First-principles data

Q: What does HSE06 ΔSCF on r²SCAN+rVV10 geometries give for a surface In atom (bonded to 4 O, and to F of the adsorbate; 1.2 Å below the adsorbate-free surface's top heavy atom) beside reacted MoF6 (split into F5MoO (with O from the slab, on In) and F (on In)) on bixbyite-phase In2O3 (111) surface after fluorination (3.4 × 10¹⁴ bridging F atoms/cm²) (surface concentration Γ = 0.56 nm⁻²) (remark: its lab check passed, but had no case like this; other products may be lower)?
A: The indium 3d5/2 core-electron binding energy shift (ΔCEBE) from the same level in the substrate is 0.46 eV.